{"formula": "TmNiSn", "sg": "Pnma", "xc": "r²SCAN", "cell volume per atom [Å³ per atom]": 19}
{"formula": "hexagonal Zr3Ru3As2Se", "sg": "P-62m, #189", "xc": "r²SCAN", "cell volume per atom [Å³ per atom]": 16}
{"formula": "hexagonal Na2Hg2SnSb", "sg": "P-6m2, #187", "xc": "r²SCAN", "cell volume per atom [Å³ per atom]": 26}
{"formula": "Be2TiN2", "sg": "P-3m1", "xc": "r²SCAN", "cell volume per atom [Å³ per atom]": 8}